Computed values

[r2SCAN+rVV10] trigonal ZrFeCl6 in P-31c, No. 163: mass per unit volume = 3.05 g/cc, energy relative to competing phases = -10 meV/atom, E_coh = 4.12 eV/atom
[HSE06 hybrid DFT] rhombohedral NiGeO3 in R-3, No. 148: calculated Eg (direct) = 4.95 eV, mass per unit volume = 6.21 g/cc, energy relative to competing phases = 25 meV/atom